Calculated properties

SrSiO₃ in P1̄, triclinic was studied in r²SCAN, where its ρ_calc equals 3.84 g/cm^3, its formation energy with respect to competing phases equals 16 meV per atom and its atomisation energy per atom equals 6.25 eV/atom. As measured, SrSiO3 (hexagonal SrSiO3) has a density of 3.65 g/cm³ (single crystal). Within r²SCAN, NbInO₃ in Fd3̄m, cubic is found to have a ρ_calc of 5.74 g/cm^3, a formation energy with respect to competing phases of 67 meV per atom, an atomisation energy per atom of 5.74 eV/atom and a density of states at the Fermi energy of 0.05 per eV per atom. Sc4TaN5 in I4/m was studied in r²SCAN, where its ρ_calc equals 6.48 g/cm^3, its formation energy with respect to competing phases equals 25 meV per atom, its atomisation energy per atom equals 6.84 eV/atom and its density of states at the Fermi energy equals 0.22 per eV per atom. Within r²SCAN, Al₃Hf₃C₅ in P6₃/mmc, hexagonal is found to have a ρ_calc of 8.61 g/cm^3, a formation energy with respect to competing phases of -4 meV per atom, an atomisation energy per atom of 6.92 eV/atom and a density of states at the Fermi energy of 0.07 per eV per atom. Sn₃Co in Cmce, orthorhombic was studied in LDA, where its ρ_calc equals 8.78 g/cm^3, its formation energy with respect to competing phases equals -2 meV per atom and its density of states at the Fermi energy equals 0.39 per eV per atom. Within r²SCAN, Tb2(CN2)3 in C2/m is found to have a ρ_calc of 5.13 g/cm^3 and a formation energy with respect to competing phases of -231 meV per atom. Gd3SnO in Pm-3m was studied in r²SCAN, where its ρ_calc equals 8.90 g/cm^3, its formation energy with respect to competing phases equals 104 meV per atom, its atomisation energy per atom equals 5.22 eV/atom and its density of states at the Fermi energy equals 0.62 per eV per atom. Within r²SCAN, SnAl₅Ba₅ in P6̄m2, hexagonal is found to have a ρ_calc of 4.36 g/cm^3, a formation energy with respect to competing phases of -14 meV per atom, an atomisation energy per atom of 3.29 eV/atom and a density of states at the Fermi energy of 0.34 per eV per atom. Within r²SCAN, Sn5Se7 in P21/m is found to have a ρ_calc of 4.86 g/cm^3, a formation energy with respect to competing phases of 25 meV per atom and an atomisation energy per atom of 3.25 eV/atom. Within HSEsol, Sn₆MnLa₁₇O₃₆ in P1, triclinic is found to have a ρ_calc of 6.14 g/cm^3 and a formation energy with respect to competing phases of 120 meV per atom. AlFe₃Si₂ in P3̄m1, trigonal was studied in r²SCAN, where its ρ_calc equals 6.62 g/cm^3, its formation energy with respect to competing phases equals 7 meV per atom, its atomisation energy per atom equals 4.77 eV/atom and its density of states at the Fermi energy equals 0.50 per eV per atom. GaS in R3̄m, rhombohedral was studied in r2SCAN+rVV10, where its ρ_calc equals 3.91 g/cm^3, its formation energy with respect to competing phases equals 6 meV per atom and its atomisation energy per atom equals 3.82 eV/atom. Measurements on GaS (hexagonal (lamellar), P63/mmc) find a density of 3.86 g/cm³.